MoWCGe (space group P3m1)
functional: LDA
theoretical bandgap energy: 0.00 eV

YAs (space group Fm-3m), on the lattice of ScAs
functional: PBEsol
avg. NN distance r_NN: 2.705 Å
mean distance between the yttrium site and the 6 closest atoms: 2.705 Å